* Co2ZrSi2 (I4/mmm), As_Si defect, 1 in every 10 substituted: DFT (PBEsol) density of states within about 0.4 eV of the Fermi energy 0.588 states/eV per atom
* NbVW2 (F-43m): HSE12 density of states within about 0.4 eV of the Fermi energy 0.706 states/eV per atom
* Nb10Si6C (P-31m), neutral Nb_i defect, cell size N_atoms = 34: LDA (VWN) density of states within about 0.4 eV of the Fermi energy 0.496 states/eV per atom
* PtSeTe (C2/m): DFT (PBEsol) density of states within about 0.4 eV of the Fermi energy 0.362 states/eV per atom
* VCr5Mo (P21/m): r2SCAN meta-GGA density of states within about 0.4 eV of the Fermi energy 0.600 states/eV per atom, VMo6–VCr6 mixing energy (R-3m endmembers as reference) 42.29 meV atom⁻¹
* Ca2Mg10AlIn2Ga (C2): r2SCAN meta-GGA (remark: doubtful) density of states within about 0.4 eV of the Fermi energy 0.317 states/eV per atom
* Y3Au2Ga (P4/mmm): HLE17 density of states within about 0.4 eV of the Fermi energy 0.832 states/eV per atom
* RuCoGaGe (F-43m): DFT (PBEsol) density of states within about 0.4 eV of the Fermi energy 0.478 states/eV per atom
* MgZr3Pt2PdIn2 (Cm), neutral Vac_Zr defect (13-fold site), cell size N_atoms = 27: EV93 density of states within about 0.4 eV of the Fermi energy 0.615 states/eV per atom
* Sc4InC2S (P-6m2), neutral N interstitial, 32-atom cell: r2SCAN+rVV10 density of states within about 0.4 eV of the Fermi energy 0.278 states/eV per atom
* Al8C3N4 (R-3m), Ag substituting for Al (next to 3 C), 1 in 24: DFT-LDA density of states within about 0.4 eV of the Fermi energy 0.114 states/eV per atom
* Mn2FePdNi8 (Amm2), neutral Fe_Ni defect (site 5 of 5), cell size N_atoms = 24: r2SCAN meta-GGA density of states within about 0.4 eV of the Fermi energy 0.526 states/eV per atom, DOS spin polarization near EF -40.06 %, total magnetization of the cell 35.27 μ_B, maximum local spin moment 3.776 μ_B
* Nb3AgHg (Fmm2): HSE06 hybrid DFT density of states within about 0.4 eV of the Fermi energy 0.435 states/eV per atom, Nb3Ag2–Nb3Hg2 mixing energy (I4/mmm endmembers as reference) -26.30 meV atom⁻¹
* Co2RuPdCu3 (Fmm2): DFT (PBEsol) density of states within about 0.4 eV of the Fermi energy 0.963 states/eV per atom, DOS spin polarization near EF -30.48 %, maximum local spin moment 1.753 μ_B
* Y4GeSnSe2 (I-4m2), neutral Se_Ge defect, cell size N_atoms = 32: r2SCAN meta-GGA density of states within about 0.4 eV of the Fermi energy 0.191 states/eV per atom
* CuAuO2 (P63/mmc): r2SCAN+rVV10 density of states within about 0.4 eV of the Fermi energy 0.324 states/eV per atom, DOS spin polarization near EF -13.96 %, maximum local spin moment 0.900 μ_B
* YPd6Cu6 (C2/m), Cd_Pd defect (site 3 of 3), 1 in every 12 substituted: r2SCAN+SOC density of states within about 0.4 eV of the Fermi energy 0.333 states/eV per atom
* Sc3TiIr4 (P4/mmm): DFT (PBEsol) density of states within about 0.4 eV of the Fermi energy 0.521 states/eV per atom
* VCo2Si3 (R3m), Ni substituting for Co (next to 7 Si and 1 V), 1 in 8: DFT (PBEsol) density of states within about 0.4 eV of the Fermi energy 0.403 states/eV per atom
* Ag2GaGeTe4 (I-4), neutral Ge-on-Ag antisite (site 1 of 2), 32-atom cell: DFT-LDA density of states within about 0.4 eV of the Fermi energy 0.333 states/eV per atom
* Rb5Hg19 (I4/m), Au_Hg defect (4-fold site), 1 in every 19 substituted: v2-sregTM density of states within about 0.4 eV of the Fermi energy 0.352 states/eV per atom
* Zr4TiIn5 (P4/mmm), neutral Vac_Zr defect (site 2 of 2), cell size N_atoms = 40: DFT (PBEsol) density of states within about 0.4 eV of the Fermi energy 0.704 states/eV per atom
* MgYAu2 (P63/mmc), Mn_Mg defect, 1 in every 8 substituted: mBEEF density of states within about 0.4 eV of the Fermi energy 0.506 states/eV per atom, DOS spin polarization near EF -0.92 %, total magnetization of the cell 4.125 μ_B, maximum local spin moment 4.282 μ_B
* Cu2GeS3 (Imm2): DFT-LDA density of states within about 0.4 eV of the Fermi energy 0.123 states/eV per atom
* Fr2AlSb2 (C2/c), Cd_Al defect, 1 in every 6 substituted: DFT (PBEsol) (remark: doubtful: the average over energy may be far from the value at the Fermi level itself, and can even change the other way) density of states within about 0.4 eV of the Fermi energy 0.793 states/eV per atom
* Nb3Rh (P4/mmm), neutral Vac_Nb defect (next to 8 Nb), cell size N_atoms = 32: HSEsol density of states within about 0.4 eV of the Fermi energy 0.673 states/eV per atom
* Mn3Ir2Pt10Ga (Pmm2), short dopant–dopant distance: DFT (PBEsol) density of states within about 0.4 eV of the Fermi energy 0.787 states/eV per atom, DOS spin polarization near EF 35.38 %, total magnetization of the cell 11.57 μ_B, maximum local spin moment 3.740 μ_B, binding energy Eb of the defect pair (negative for attraction) -0.038 eV
* ZnSn3Te4 (P4/mmm): r2SCAN meta-GGA density of states within about 0.4 eV of the Fermi energy 0.197 states/eV per atom
* Nb2ZnAl3 (P63/mmc), Li substituting for Zn, 1 in 6: MS1 density of states within about 0.4 eV of the Fermi energy 0.346 states/eV per atom
* ZrPtGa2 (Pnma): SOGGA11 density of states within about 0.4 eV of the Fermi energy 0.253 states/eV per atom
* CaY2Ag6 (P6/mmm): OFR2 density of states within about 0.4 eV of the Fermi energy 0.593 states/eV per atom
* Ca2MgZn3 (R-3m): r2SCAN+SOC density of states within about 0.4 eV of the Fermi energy 0.547 states/eV per atom